Computed values

crystal, symmetry, functional, remark, highest optical phonon frequency at Γ [cm-1]
CaYCuTe3, #11, r2SCAN+rVV10, without LO-TO splitting, 192
Sr5In2P6, #55, r2SCAN+rVV10, without LO-TO splitting, 396
S12A7, #82, DFT (r2SCAN), has imaginary modes; without LO-TO splitting, 916
spinel Co2FeS4, -, DFT (r2SCAN), without LO-TO splitting, 387
BaIr2B2, #139, DFT (r2SCAN), without LO-TO splitting, 584
molysite (ferric chloride), #148, r2SCAN+U+rVV10, without LO-TO splitting, 323
MgAgSb, F-43m, DFT (r2SCAN), without LO-TO splitting, 204
La4N2Te3, #62, r2SCAN+rVV10, without LO-TO splitting, 552
SrCaCo(PO4)2, #2, PBEsol+U, without LO-TO splitting, 1113
monoclinic manganese metagermanate, -, r2SCAN+U, without LO-TO splitting, 823
BaSrGeO4, #19, DFT (r2SCAN), without LO-TO splitting, 781
half-Heusler NbCoSn, -, DFT (r2SCAN), without LO-TO splitting, 254